First-principles data

r2SCAN meta-GGA predicts that the (11-20) surface of KPrO2 [R-3m] (3.6 Å film) has a magnetic moment per atom of 0.50 μB per atom.

HSE06 hybrid DFT gives Co2CaSi2N(100) [I4/mmm] (3.7-Å-thick slab) a magnetic moment per atom of 0.42 μB per atom.

DFT-LDA gives Ga4Fe4Y3 [I-43m] a magnetic moment per atom of 0.22 μB per atom.

HSE06 hybrid DFT gives AlZnFe2 [I-4m2] a magnetic moment per atom of 1.35 μB per atom.

GGA-PBEsol gives NiIrO4 [I41md] (remark: doubtful) a magnetic moment per atom of 0.11 μB per atom.

GGA-PBEsol predicts that Ni4Pt3(11-20) [R3m] (4.0-Å-thick slab) has a magnetic moment per atom of 0.69 μB per atom.

HSE06 hybrid DFT gives Ga2Zr2Ti [P4/mbm] a magnetic moment per atom of 0.46 μB per atom.

DFT-LDA predicts that Bi2NiO6(001) [P42/mnm] (9.8-Å-thick slab) has a magnetic moment per atom of 0.05 μB per atom.

HSE06 hybrid DFT gives the (100) surface of Ni3Fe [P4/nmm] (3.7 Å film) a magnetic moment per atom of 1.46 μB per atom.

PBEsol+SOC predicts that Mn2KRbCl6 [Cmmm] has a magnetic moment per atom of 1.00 μB per atom.

BEEF-vdW predicts that AlPtMn [P63/mmc] has a magnetic moment per atom of 1.12 μB per atom.

GGA-PBEsol predicts that Pt2FeTi(100) [I4/mmm] (3.8-Å-thick slab) (remark: doubtful) has a magnetic moment per atom of 0.55 μB per atom.

HSE06 hybrid DFT gives PtCo2Si2(100) [P4/mbm] (6.6-Å-thick slab) a magnetic moment per atom of 0.54 μB per atom.

GGA-PBEsol predicts that the (110) surface of FeCo2Pt3Ni2 [P4mm] (5.7 Å film) has a magnetic moment per atom of 1.16 μB per atom.

SCAN+rVV10 predicts that Tl2ReCl2Br4 [C2/m] (remark: not the ground state) has a magnetic moment per atom of 0.33 μB per atom.

r2SCAN meta-GGA gives the (100) surface of CuNiO2 [C2/m] (7.2 Å film) (remark: doubtful) a magnetic moment per atom of 0.25 μB per atom.

vdW-DF2 predicts that CrMoW2N4 [P-62m] has a magnetic moment per atom of 0.01 μB per atom.

SCAN predicts that PtPdMnO6 [P312] has a magnetic moment per atom of 0.33 μB per atom.

PBEsol+SOC gives Rh3Cr(111) [Pm-3m] (4.3-Å-thick slab) (remark: doubtful) a magnetic moment per atom of 0.39 μB per atom.

GGA-PBEsol gives AlCuAuMn(110) [F-43m] (6.5-Å-thick slab) a magnetic moment per atom of 0.99 μB per atom.

GGA-PBEsol gives NiCoMo [P3m1] a magnetic moment per atom of 0.28 μB per atom.

rev-vdW-DF2 gives V3NbS12 [P1] a magnetic moment per atom of 0.04 μB per atom.

GGA-PBEsol gives Pt2Pd3Mn [C2] (remark: not the ground state) a magnetic moment per atom of 0.75 μB per atom.

HSE06 hybrid DFT gives Ni4Co4Mn(100) [I4/mmm] (11.1-Å-thick slab) a magnetic moment per atom of 1.66 μB per atom.